DFT results

When HfTiVS6 (space group P3m1, #156) is calculated with r2SCAN+D3(BJ), the formation energy is -1.48 eV/atom.